Simulation summary

| Crystal | Space group | Theory | Result | observed |
|---|---|---|---|---|
| Ge3P4 | P-43m | DFT (r2SCAN) | mass density 3.98 g/cm³; energy relative to the most stable decomposition products 45 meV per atom; E_coh 3.57 eV atom⁻¹ | - |
| SrRu2Rh2B4 | P-4 | DFT (r2SCAN) | mass density 7.84 g/cm³; energy relative to the most stable decomposition products 39 meV per atom; E_coh 6.02 eV atom⁻¹; density of states at the Fermi level 0.20 per eV per atom | - |
| Ba3AsN | P6_3/mmc | r2SCAN+rVV10 | mass density 5.58 g/cm³; energy relative to the most stable decomposition products -49 meV per atom; E_coh 3.98 eV atom⁻¹ | - |
| La3CrS6 | Pnnm | DFT (r2SCAN) | mass density 4.84 g/cm³; energy relative to the most stable decomposition products 23 meV per atom; E_coh 5.44 eV atom⁻¹ | - |
| Ag3AuIn2Ga2Te8 | P-4 | r2SCAN+rVV10 | mass density 6.28 g/cm³; energy relative to the most stable decomposition products 16 meV per atom | - |
| RbK3O | Cmcm | DFT (PBEsol) | mass density 1.36 g/cm³; density of states at the Fermi level 0.29 per eV per atom | - |
| ScCuGe | P-62m | DFT (r2SCAN) | mass density 6.23 g/cm³; energy relative to the most stable decomposition products -62 meV per atom; E_coh 4.64 eV atom⁻¹; density of states at the Fermi level 0.15 per eV per atom | - |
| Li3PS4 | I-42m | DFT (r2SCAN) | mass density 1.91 g/cm³; energy relative to the most stable decomposition products 10 meV per atom; E_coh 3.56 eV atom⁻¹ | - |
| WO3 | Fd-3m | r2SCAN+U | mass density 5.72 g/cm³; energy relative to the most stable decomposition products 46 meV per atom | WO3 (P21/c): density = 7.16 g/cm³ (specific gravity) |
| Ti2CuAl5 | Pmmm | DFT (PBEsol) | mass density 4.13 g/cm³; energy relative to the most stable decomposition products -18 meV per atom; density of states at the Fermi level 0.32 per eV per atom | - |
| wurtzite magnesium telluride | P6_3mc | r2SCAN+rVV10 | mass density 3.77 g/cm³; energy relative to the most stable decomposition products -493 meV per atom; E_coh 3.19 eV atom⁻¹ | density = 3.86 g/cm³ (wurtzite, calculated (X-ray) density); MgTe (phase not stated): cohesive energy = 2.86 eV per atom (heats of formation) |
| α-TiO | C2/m | DFT (PBEsol) | mass density 5.08 g/cm³; energy relative to the most stable decomposition products 62 meV per atom; density of states at the Fermi level 0.36 per eV per atom | density = 4.93 g/cm³ (α, monoclinic, theoretical density) |
| Ca7Pb6La2Ge6Si3O34 | P-6 | DFT (r2SCAN) | mass density 5.34 g/cm³; energy relative to the most stable decomposition products 20 meV per atom; E_coh 5.47 eV atom⁻¹ | - |
| NaTlS | Pnma | DFT (r2SCAN) | mass density 5.78 g/cm³; energy relative to the most stable decomposition products 49 meV per atom; E_coh 2.84 eV atom⁻¹ | - |
| CsRbGa2TaO5(AsO4) | P2_12_12_1 | DFT (r2SCAN) | mass density 4.64 g/cm³; energy relative to the most stable decomposition products 39 meV per atom; E_coh 5.09 eV atom⁻¹ | - |
| CaCrP2O7 | Cc | r2SCAN+U | mass density 3.27 g/cm³; energy relative to the most stable decomposition products 43 meV per atom | - |
| LuScAl2O6 | Pmc2_1 | DFT (r2SCAN) | mass density 6.39 g/cm³; energy relative to the most stable decomposition products 31 meV per atom; E_coh 6.84 eV atom⁻¹ | - |
| Zr5Ti3Tc | R3 | DFT (r2SCAN) | mass density 6.39 g/cm³; energy relative to the most stable decomposition products 75 meV per atom; E_coh 5.49 eV atom⁻¹; density of states at the Fermi level 1.18 per eV per atom | - |
| Rh2Te | I4/mmm | DFT (r2SCAN) | mass density 10.20 g/cm³; E_coh 4.61 eV atom⁻¹; density of states at the Fermi level 0.447 per eV per atom | - |
| Ac2CuSbTe5 | Pnma | DFT (r2SCAN) | mass density 7.21 g/cm³; energy relative to the most stable decomposition products 41 meV per atom; E_coh 3.86 eV atom⁻¹ | - |
| Be2BCON3 | P1 | rev-vdW-DF2 | mass density 2.24 g/cm³; energy relative to the most stable decomposition products 104 meV per atom | - |
| Na4Li2GeSbS2 | Pm | vdW-DF3-opt2 | mass density 2.77 g/cm³; energy relative to the most stable decomposition products 99 meV per atom; density of states at the Fermi level 0.24 per eV per atom | - |
| Ba6Sn2OS | P2_1/c | DFT (r2SCAN) | mass density 4.94 g/cm³; energy relative to the most stable decomposition products 42 meV per atom; E_coh 3.94 eV atom⁻¹ | - |
| C15 CaAl2 | Fd-3m | DFT (r2SCAN) | mass density 2.47 g/cm³; energy relative to the most stable decomposition products -31 meV per atom; E_coh 3.46 eV atom⁻¹; density of states at the Fermi level 0.41 per eV per atom | density = 2.405 g/cm³ (X-ray density) |